DFT results

At the DFT-r2SCAN level, L21 Co2CrAl shows an elastic modulus c11 of 303 GPa, an elastic modulus c12 of 172 GPa and an elastic modulus c44 of 170 GPa.